Simulation summary

* hexagonal Hf2Mn3Ge [P63/mmc, no. 194], (10-10) surface plane, 8.5 Å thin film: DFT (r2SCAN) (remark: doubtful) surface energy σ 2.04 J/m²
* tetragonal HfZrCSi [P4/mmm, no. 123], (110) surface plane, 7.5 Å thin film: MS-B86bl (remark: doubtful: it includes the strain energy of another functional's geometry) surface energy σ 0.92 J/m²
* monoclinic Pt4CuSn [C2/m, no. 12], (100) surface plane, 6.6 Å thin film: DFT (r2SCAN) surface energy σ 1.47 J/m²
* tetragonal ScTiSi [P4/nmm, no. 129], (001) surface plane, 21.5 Å thin film: DFT (r2SCAN) surface energy σ 1.06 J/m²
* monoclinic RbAuSeS2 [C2/c, no. 15], (001) surface plane, 13.7 Å thin film: DFT (LDA) (remark: doubtful: it includes the strain energy of another functional's geometry) surface energy σ 0.28 J/m²
* MgScHfFe [P4mm], (110) surface, 8.6 Å film: DFT-PBEsol surface energy σ 1.42 J/m²
* CaPdCuGa [R3m], (11-20) surface, 4.3 Å film: hybrid DFT (HSE06) (remark: doubtful: it includes the strain energy of another functional's geometry) surface energy σ 0.96 J/m²
* tetragonal MgY2Au [P4/mmm, no. 123], (110) surface plane, 7.8 Å thin film: mBEEF (remark: doubtful: it includes the strain energy of another functional's geometry) surface energy σ 1.04 J/m²
* hexagonal AuAg [P-6m2, no. 187], (11-20) surface plane, 5.7 Å thin film: EAM (force field) surface energy σ 1.11 J/m²
* RhZn [Pm-3m], (110) surface, 14.7 Å film: PET-OMAD-S (machine-learned potential) surface energy σ 1.86 J/m²
* tetragonal Hf5C4N [I4/m, no. 87], (100) surface plane, 10.9 Å thin film: DFT-PBEsol surface energy σ 2.54 J/m²
* monoclinic RbO2 (rubidium superoxide) [C2/c, no. 15], (010) surface plane, 4.5 Å thin film: DFT (r2SCAN) surface energy σ 0.27 J/m²
* Zr2TiNbN4 [P4mm], (110) surface, 11.1 Å film: rev-vdW-DF2 (remark: doubtful: it includes the strain energy of another functional's geometry) surface energy σ 1.58 J/m²
* hexagonal MgPbSSe [P-6m2, no. 187], (11-20) surface plane, 6.0 Å thin film: SCAN+rVV10 (remark: doubtful: it includes the strain energy of another functional's geometry) surface energy σ 0.67 J/m²
* tetragonal MnFe7 [I4/mmm, no. 139], (100) surface plane, 3.9 Å thin film: HISS (remark: doubtful: it includes the strain energy of another functional's geometry) surface energy σ 1.88 J/m²
* tetragonal Hf2Rh2Au [P4/mbm, no. 127], (101) surface plane, 10.3 Å thin film: BEEF-vdW (remark: doubtful: it includes the strain energy of another functional's geometry) surface energy σ 1.75 J/m²